Computed values

CoPt5Ni6 (Immm, No. 71) by PBEsol -> average volume per atom 12.5 Å³ per atom
GaSeF (Pnnm, No. 58) by r2SCAN+D3(BJ) -> average electron effective mass 0.27 m_e
Au2AgZn4(10-11) surface (R-3m, No. 166), 11.1 Å thick film by r2SCAN+SOC -> vacuum work function 4.13 eV
Al2BAs3 (I-4m2) by r2SCAN -> lattice parameter a 3.773 Å, c lattice constant 16.61 Å
RhSb3Se3S5 (Cm, No. 8) by rMS-RPBEl (remark: doubtful: it includes the strain energy of another functional's geometry) -> RhSb3S8–RhSb3Se8 mixing energy (R-3m endmembers as reference) 2.662 meV per atom
V5Cr4Ni (P4/mmm), (101) surface, 5.7 Å film by r2SCAN -> vacuum work function 3.75 eV
Cr2Ir3B5 (Imm2, No. 44), neutral Ir-on-Cr antisite defect, 50-atom supercell, referenced to the pure elements by SevenNet-0 (machine-learned potential) -> energy of formation 0.97 eV
Rb2PdSSe (Cm, No. 8) by PBEsol -> formation enthalpy -0.90 eV atom⁻¹